DFT results

We ran r²SCAN on Sc3InN4 (space group P21/m) and found that its min. In–1NN distance is 2.312 Å and its longest In–neighbour distance in the first coordination sphere is 2.339 Å.
When YInSi2O7 (space group C2, monoclinic) is calculated with GGA-PBE, the min. In–1NN distance is 2.182 Å and the longest In–neighbour distance in the first coordination sphere is 2.223 Å.
When InAlN2 (space group Cm, monoclinic) is calculated with r²SCAN, the min. In–1NN distance is 2.102 Å and the longest In–neighbour distance in the first coordination sphere is 2.188 Å.
When In5Al2N7 (space group C2) is calculated with GGA-PBEsol, the min. In–1NN distance is 2.137 Å and the longest In–neighbour distance in the first coordination sphere is 2.175 Å.
When In4Ga3As3Sb4 (space group Cm) is calculated with r²SCAN, the min. In–1NN distance is 2.646 Å and the longest In–neighbour distance in the first coordination sphere is 2.828 Å.
We ran GGA-PBE on Sc2InGaO6 (space group Cm, monoclinic) and found that its min. In–1NN distance is 2.044 Å and its longest In–neighbour distance in the first coordination sphere is 2.298 Å.
When In5Ga3Te8 (space group C2, monoclinic) is calculated with GGA-PBEsol, the min. In–1NN distance is 2.808 Å and the longest In–neighbour distance in the first coordination sphere is 3.217 Å.
When InGa3Al2N6 (space group Cm, monoclinic) is calculated with GGA-PBE, the min. In–1NN distance is 2.103 Å and the longest In–neighbour distance in the first coordination sphere is 2.155 Å.
We ran GGA-PBE on Y9Sc2InN12 (space group C2/m, monoclinic) and found that its min. In–1NN distance is 2.434 Å and its longest In–neighbour distance in the first coordination sphere is 2.434 Å.
We ran GGA-PBEsol on Al5In3P2As2Sb4 (space group Cm, monoclinic) and found that its min. In–1NN distance is 2.549 Å and its longest In–neighbour distance in the first coordination sphere is 2.770 Å.
We ran r²SCAN on In3GaAs2Sb2 (space group Cm, monoclinic) and found that its min. In–1NN distance is 2.637 Å and its longest In–neighbour distance in the first coordination sphere is 2.842 Å.
We ran GGA-PBE on Sc6InN7 (space group C2/m, monoclinic) and found that its min. In–1NN distance is 2.267 Å and its longest In–neighbour distance in the first coordination sphere is 2.362 Å.
We ran r²SCAN on Sc2In2AlN5 (space group C2/m, monoclinic) and found that its min. In–1NN distance is 2.227 Å and its longest In–neighbour distance in the first coordination sphere is 2.395 Å.